At the r2SCAN+rVV10 shifted to the HSE06 gap level, C2H8N8O6Sr in C2/c shows a long-wavelength index of refraction of 1.70, an electronic dielectric constant of 2.91, a real refractive index (589 nm) of 1.74, a birefringence Δn at long wavelengths of 0.231, a birefringence Δn at 589 nm of 0.257 and an Abbe coefficient of 25.
According to r2SCAN+rVV10 shifted to the HSE06 gap, Cs2MgCd2Se4 in C2/m has a long-wavelength index of refraction of 2.26, an electronic dielectric constant of 5.13, a real refractive index (589 nm) of 2.41, a birefringence Δn at long wavelengths of 0.070, a birefringence Δn at 589 nm of 0.093 and a lowest photon energy with direct absorption coefficient α_dir ≥ 1 μm⁻¹ of 2.71 eV.
At the r2SCAN+U shifted to the HSE06 gap level, chromium(III) sulphate in R3̄ shows a long-wavelength index of refraction of 1.72, an electronic dielectric constant of 2.95, a real refractive index (589 nm) of 1.74, a birefringence Δn at long wavelengths of 0.002, a birefringence Δn at 589 nm of 0.002 and an Abbe coefficient of 38.
At the r2SCAN+rVV10 shifted to the HSE06 gap level, RbMgAsS3 in P21/m shows a long-wavelength index of refraction of 2.49, an electronic dielectric constant of 6.19, a real refractive index (589 nm) of 2.80, a birefringence Δn at long wavelengths of 0.541, a birefringence Δn at 589 nm of 0.877 and a lowest photon energy with direct absorption coefficient α_dir ≥ 1 μm⁻¹ of 2.43 eV.
At the r2SCAN+rVV10 shifted to the HSE06 gap level, Rb2Ca2USe6 in C2/m shows a long-wavelength index of refraction of 2.24, an electronic dielectric constant of 5.01, a real refractive index (589 nm) of 2.50, a birefringence Δn at long wavelengths of 0.129, a birefringence Δn at 589 nm of 0.255 and a lowest photon energy with direct absorption coefficient α_dir ≥ 1 μm⁻¹ of 2.51 eV.
At the r2SCAN+rVV10 shifted to the HSE06 gap level, TeSO₄ in C2/c shows a long-wavelength index of refraction of 1.80, an electronic dielectric constant of 3.24, a real refractive index (589 nm) of 1.85, a birefringence Δn at long wavelengths of 0.297, a birefringence Δn at 589 nm of 0.326 and an Abbe coefficient of 23.
At the r2SCAN+U+rVV10 shifted to the HSE06 gap level, TlNpVBr6 in P-31c shows a long-wavelength index of refraction of 1.87, an electronic dielectric constant of 3.49, a real refractive index (589 nm) of 1.91, a birefringence Δn at long wavelengths of 0.039, a birefringence Δn at 589 nm of 0.045 and an Abbe coefficient of 30.
According to r2SCAN+rVV10 shifted to the HSE06 gap, Cu₃NbTe₂Se₂ in Cmm2 has a long-wavelength index of refraction of 2.96, an electronic dielectric constant of 8.76, a real refractive index (589 nm) of 3.51, a birefringence Δn at long wavelengths of 0.139, a birefringence Δn at 589 nm of 0.230 and a lowest photon energy with direct absorption coefficient α_dir ≥ 1 μm⁻¹ of 2.34 eV.
According to r2SCAN+U shifted to the HSE06 gap, cordylite (NaBaCe₂(CO₃)₄F) has a long-wavelength index of refraction of 1.66, an electronic dielectric constant of 2.77, a real refractive index (589 nm) of 1.68, a birefringence Δn at long wavelengths of 0.147, a birefringence Δn at 589 nm of 0.152 and an Abbe coefficient of 76.
At the r2SCAN shifted to the HSE06 gap level, AgBOF₂ in P2₁/c shows a long-wavelength index of refraction of 1.60, an electronic dielectric constant of 2.57, a real refractive index (589 nm) of 1.62, a birefringence Δn at long wavelengths of 0.004, a birefringence Δn at 589 nm of 0.004 and an Abbe coefficient of 65.
According to r2SCAN shifted to the HSE06 gap, CsAgC₂ in P4₂/mmc has a long-wavelength index of refraction of 1.80, an electronic dielectric constant of 3.25, a real refractive index (589 nm) of 1.87, a birefringence Δn at long wavelengths of 0.181, a birefringence Δn at 589 nm of 0.218 and an Abbe coefficient of 15.
According to r2SCAN shifted to the HSE06 gap, AuSiF₆ in P1̄ has a long-wavelength index of refraction of 1.57, an electronic dielectric constant of 2.45, a real refractive index (589 nm) of 1.59, a birefringence Δn at long wavelengths of 0.138, a birefringence Δn at 589 nm of 0.159 and an Abbe coefficient of 33.
Experimentally, MgTiO3 (geikielite (hexagonal), R-3) has a refractive index of 2.19 (mean index). According to r2SCAN shifted to the HSE06 gap, MgTiO3 in P-1 has a long-wavelength index of refraction of 1.79, an electronic dielectric constant of 3.20, a real refractive index (589 nm) of 1.82, a birefringence Δn at long wavelengths of 0.172, a birefringence Δn at 589 nm of 0.187 and an Abbe coefficient of 33.
According to r2SCAN+rVV10 shifted to the HSE06 gap, C₁₇H₁₀Br₂F₂N₆ in P2₁/m has a long-wavelength index of refraction of 1.84, an electronic dielectric constant of 3.39, a real refractive index (589 nm) of 1.91, a birefringence Δn at long wavelengths of 0.206, a birefringence Δn at 589 nm of 0.229 and an Abbe coefficient of 17.
According to r2SCAN+rVV10 shifted to the HSE06 gap, BaAg₂GeSe₂S₂ in C2 has a long-wavelength index of refraction of 2.54, an electronic dielectric constant of 6.44, a real refractive index (589 nm) of 2.74, a birefringence Δn at long wavelengths of 0.163, a birefringence Δn at 589 nm of 0.221 and a lowest photon energy with direct absorption coefficient α_dir ≥ 1 μm⁻¹ of 2.59 eV.
According to r2SCAN shifted to the HSE06 gap, Ba₂PuHfO₆ in R3̄ has a long-wavelength index of refraction of 1.97, an electronic dielectric constant of 3.90, a real refractive index (589 nm) of 2.01, a birefringence Δn at long wavelengths of 0.023, a birefringence Δn at 589 nm of 0.026 and an Abbe coefficient of 44.
At the r2SCAN shifted to the HSE06 gap level, RbCaIrH₆ in F4̄3m shows a long-wavelength index of refraction of 1.90, an electronic dielectric constant of 3.60, a real refractive index (589 nm) of 1.94, an Abbe coefficient of 29, a lowest photon energy with direct absorption coefficient α_dir ≥ 1 μm⁻¹ of 4.50 eV and a calculated onset energy in excess of the band gap Eg of 0.08 eV.
At the r2SCAN+rVV10 shifted to the HSE06 gap level, C₁₈H₁₀BrFNNiS₁₀ in P1 shows a long-wavelength index of refraction of 2.40, an electronic dielectric constant of 5.74, a real refractive index (589 nm) of 1.98, a birefringence Δn at long wavelengths of 1.288, a birefringence Δn at 589 nm of 0.532 and a lowest photon energy with direct absorption coefficient α_dir ≥ 1 μm⁻¹ of 0.85 eV.
According to r2SCAN shifted to the HSE06 gap, NaLi₂RuH₅ in Immm has a long-wavelength index of refraction of 2.01, an electronic dielectric constant of 4.03, a real refractive index (589 nm) of 2.07, a birefringence Δn at long wavelengths of 0.094, a birefringence Δn at 589 nm of 0.106 and a lowest photon energy with direct absorption coefficient α_dir ≥ 1 μm⁻¹ of 2.99 eV.
According to r2SCAN+rVV10 shifted to the HSE06 gap, NaCePo₂ in R3̄m has a long-wavelength index of refraction of 2.60, an electronic dielectric constant of 6.79, a real refractive index (589 nm) of 2.87, a birefringence Δn at long wavelengths of 0.147, a birefringence Δn at 589 nm of 0.221 and a lowest photon energy with direct absorption coefficient α_dir ≥ 1 μm⁻¹ of 2.66 eV.
At the r2SCAN shifted to the HSE06 gap level, KDy(SeO₄)₂ in P3̄ shows a long-wavelength index of refraction of 1.63, an electronic dielectric constant of 2.67, a real refractive index (589 nm) of 1.65, a birefringence Δn at long wavelengths of 0.032, a birefringence Δn at 589 nm of 0.033 and an Abbe coefficient of 54.
At the r2SCAN+rVV10 shifted to the HSE06 gap level, Ba2Cu2HfSe5 in C2/m shows a long-wavelength index of refraction of 2.84, an electronic dielectric constant of 8.07, a real refractive index (589 nm) of 3.09, a birefringence Δn at long wavelengths of 0.260, a birefringence Δn at 589 nm of 0.504 and a lowest photon energy with direct absorption coefficient α_dir ≥ 1 μm⁻¹ of 1.05 eV.
At the r2SCAN shifted to the HSE06 gap level, half-Heusler ErPdSb (remark: 4f levels left out) shows a long-wavelength index of refraction of 3.89, an electronic dielectric constant of 15.1, a real refractive index (589 nm) of 4.34, a lowest photon energy with direct absorption coefficient α_dir ≥ 1 μm⁻¹ of 1.28 eV, a calculated onset energy in excess of the band gap Eg of 0.86 eV and a lowest photon energy with direct absorption coefficient α_dir ≥ 10 μm⁻¹ of 1.41 eV.
According to r2SCAN shifted to the HSE06 gap with spin–orbit coupling, Rb₂HgI₂F₂ in I4/mmm has a long-wavelength index of refraction of 1.88, an electronic dielectric constant of 3.55, a real refractive index (589 nm) of 1.95, a birefringence Δn at long wavelengths of 0.280, a birefringence Δn at 589 nm of 0.346 and an Abbe coefficient of 15.